Calculated properties

When HfGeSi (Cmcm, No. 63) (compare: mixture) is calculated with RPBE against the same mixture, the energy in RPBE above the mixture of its competing phases is 45 meV per atom.